We ran ωB97M-V//ωB97X-D3(BJ) on gaseous Fe(C2H4)(CO)4 (name: tetracarbonyl(ethylene)iron) and found that its Fe 3d share of the orbital emptied by vertical ionization is 56 %, its C 2p share of the orbital emptied by vertical ionization is 29 %, its O 2p share of the orbital emptied by vertical ionization is 9 % and its root-mean-square radius of the orbital emptied by vertical ionization is 1.6 Å.
When gaseous Fe(CO)4(NH3) (name: amminetetracarbonyliron) is calculated with ωB97M-V//ωB97X-D3(BJ), the Fe 3d share of the orbital emptied by vertical ionization is 61 %, the C 2p share of the orbital emptied by vertical ionization is 19 %, the O 2p share of the orbital emptied by vertical ionization is 13 %, the C 2s share of the orbital emptied by vertical ionization is 4 % and the root-mean-square radius of the orbital emptied by vertical ionization is 1.5 Å.
We ran ωB97M-V//ωB97X-D3(BJ) on gaseous FeF(CO)2 (name: dicarbonylfluoroiron) (remark: a ground state's spin is unsure) and found that its Fe 3d share of the orbital emptied by vertical ionization is 54 %, its C 2p share of the orbital emptied by vertical ionization is 21 %, its O 2p share of the orbital emptied by vertical ionization is 13 %, its F 2p share of the orbital emptied by vertical ionization is 5 %, its share of the orbital emptied by vertical ionization that lies outside the free atoms' occupied shells is 4 % and its root-mean-square radius of the orbital emptied by vertical ionization is 1.6 Å.
We ran ωB97M-V//ωB97X-D3(BJ) on gaseous Fe(PF3)3 (name: tris(trifluorophosphine)iron) and found that its Fe 3d share of the orbital emptied by vertical ionization is 80 %, its P 3p share of the orbital emptied by vertical ionization is 11 %, its F 2p share of the orbital emptied by vertical ionization is 5 %, its share of the orbital emptied by vertical ionization that lies outside the free atoms' occupied shells is 4 % and its root-mean-square radius of the orbital emptied by vertical ionization is 1.2 Å.
We ran ωB97M-V//ωB97X-D3(BJ) on gaseous Fe(CO)3(CNMe) (name: tricarbonyl(methyl isocyanide)iron) (remark: a ground state's spin is unsure) and found that its Fe 3d share of the orbital emptied by vertical ionization is 59 %, its C 2p share of the orbital emptied by vertical ionization is 21 %, its O 2p share of the orbital emptied by vertical ionization is 15 % and its root-mean-square radius of the orbital emptied by vertical ionization is 1.6 Å.
When gaseous FeI2(CO) (name: carbonyldiiodoiron) is calculated with ωB97M-V//ωB97X-D3(BJ), the Fe 3d share of the orbital emptied by vertical ionization is 95 % and the root-mean-square radius of the orbital emptied by vertical ionization is 0.9 Å.
When gaseous FeH2(CO)2 (name: dicarbonyldihydridoiron) is calculated with ωB97M-V//ωB97X-D3(BJ), the Fe 3d share of the orbital emptied by vertical ionization is 84 %, the O 2p share of the orbital emptied by vertical ionization is 8 %, the C 2p share of the orbital emptied by vertical ionization is 7 % and the root-mean-square radius of the orbital emptied by vertical ionization is 1.2 Å.
We ran ωB97M-V//ωB97X-D3(BJ) on gaseous FeCp(CO)2 (name: dicarbonyl(cyclopentadienyl)iron) and found that its Fe 3d share of the orbital emptied by vertical ionization is 69 %, its C 2p share of the orbital emptied by vertical ionization is 19 %, its O 2p share of the orbital emptied by vertical ionization is 10 % and its root-mean-square radius of the orbital emptied by vertical ionization is 1.4 Å.